the KTlSe₃ (110) surface in Cmc2₁ (thickness t = 18.0 Å) was studied in PBEsol+D3, where its electron affinity equals 4.0 eV.

Within r²SCAN, the (11-20) surface of MgCd3ZnTe5 in R3m (6.8 Å film) is found to have an electron affinity of 3.5 eV.

Within HSE06, the Cd₄HgSeTe₄ (100) surface in Imm2 (thickness t = 4.5 Å) is found to have an electron affinity of 3.3 eV.

Within PBEsol, a two-dimensional (2D) nanosheet of MnTeMoO₆ is found to have an electron affinity of 4.9 eV.

The (11-20) surface of MgPb2S2Se in P-3m1 (8.1 Å film) was studied in r²SCAN, where its electron affinity equals 3.1 eV.

Within HSEsol, the Sr₂As (100) surface in I4/mmm (thickness t = 4.8 Å) is found to have an electron affinity of 2.1 eV.

Within r²SCAN, the CaMnOS (100) surface in Cmc2₁ (thickness t = 5.6 Å) (remark: not the ground state) is found to have an electron affinity of 2.7 eV.

Within r²SCAN, the BaReF₆ (11-20) surface in R-3m (thickness t = 3.7 Å) is found to have an electron affinity of 3.2 eV.

Within TM, the thortveitite-type scandium digermanate (110) surface in C2/m (thickness t = 10.3 Å) is found to have an electron affinity of 3.4 eV.

Within HISS, the WMoAl₂N₄ (11-20) surface in P3m1 (thickness t = 6.0 Å) is found to have an electron affinity of 3.2 eV.

A two-dimensional (2D) nanosheet of Ca₂MnI₆ in P-31m (1-layer-thick film) was studied in r2SCAN+rVV10, where its electron affinity equals 3.4 eV.

the Ga₂Al₃AsSb₄ (010) surface in Cm (thickness t = 8.6 Å) was studied in r²SCAN, where its electron affinity equals 4.0 eV.

Within HSE06, the SrSbO₂Cl (010) surface in P2₁/m (thickness t = 8.3 Å) is found to have an electron affinity of 1.8 eV.

the CdHgZn₃Te₅ (11-20) surface in R3m (thickness t = 6.6 Å) was studied in HSE06, where its electron affinity equals 3.5 eV.

Within PBEsol, the CdHg₂SeTe₂ (100) surface in Cmc2₁ (thickness t = 13.5 Å) is found to have an electron affinity of 4.5 eV.

Within HSE06, the InGaNSb (100) surface in Pmn2₁ (thickness t = 9.6 Å) is found to have an electron affinity of 4.1 eV.

the TaAsO₅ (100) surface in P4/n (thickness t = 16.6 Å) was studied in r²SCAN, where its electron affinity equals 5.0 eV.

Within PBEsol, the ordered Rb₀.₅K₂.₅P (11-20) surface in P3m1 (thickness t = 5.7 Å) is found to have an electron affinity of 1.9 eV.

Within PBEsol, the matlockite-type terbium oxide chloride (100) surface (thickness t = 3.9 Å) is found to have an electron affinity of 4.5 eV.

The (100) surface of TlFeSe2 in C2/m (5.1 Å film) was studied in HSE06 (remark: doubtful), where its electron affinity equals 4.5 eV.

Within HISS, the MgBeZn₂Te₄ (11-20) surface in P3m1 (thickness t = 8.5 Å) is found to have an electron affinity of 2.7 eV.

Within TM, the Hg₂SiTe₄ (101) surface in I-42m (thickness t = 11.1 Å) is found to have an electron affinity of 3.9 eV.

A neutral Te vacancy (site 5 of 5) in a sheet of Sb4STe5 (20-atom cell) was studied in HISS (remark: doubtful), where its electron affinity equals 4.5 eV.

the Hg₂ZnSeTe₂ (010) surface in Cm (thickness t = 4.4 Å) was studied in HSE03, where its electron affinity equals 3.5 eV.